Calculated properties

Task: estimate the PBEsol on r2SCAN+rVV10 geometries result for an unsupported (110) nanosheet comprising 8 cationic layers of orthorhombic Pca21-HfO2 (polar axis c, with 3 × (O replaced by 2 F) on each face per 36 Å² cell) (remark: not checked against measurements; it may have no barrier to the lower form; only metastable).
Answer: surface energy (mean of both faces, relative to the crystal and free HF and H2O at 0 K) -0.83 J/m2, energy relative to the bulk monoclinic (P21/c) phase and free HF and H2O at 0 K -176.1 meV per cation, energy change from the bare film (per O replaced by 2 F, taking up HF and giving off H2O, negative if favorable) -1.907 eV and magnitude of the difference between its faces' vacuum levels 0.00 eV

Task: estimate the r2SCAN+rVV10 result for an unsupported (010) nanosheet comprising 6 cationic layers of orthorhombic Pca21-ZrO2 (polar axis c, with 2 HCl taken up on each face per 27 Å² cell) (remark: not checked against measurements).
Answer: surface energy (mean of both faces, relative to the crystal and free HCl at 0 K) -0.32 J/m2, energy relative to the bulk monoclinic (P21/c) phase and free HCl at 0 K -53.9 meV per cation, energy of the crystal that it was cut from relative to the bulk monoclinic (P21/c) phase 34.8 meV per cation and energy change from the bare film (per HCl taken up, negative if favorable) -2.017 eV

Task: estimate the r2SCAN+rVV10 result for an m-Hf0.5Zr0.5O2 (111) slab in vacuum (P21/c, 5 cation layers) (Hf and Zr in alternate planes, in-plane lattice relaxed, with areas as cut, bare) (remark: not checked against measurements).
Answer: surface energy (mean of both faces) 1.58 J/m2, energy relative to the bulk monoclinic (P21/c) phase 483.8 meV per cation and magnitude of the difference between its faces' vacuum levels 0.01 eV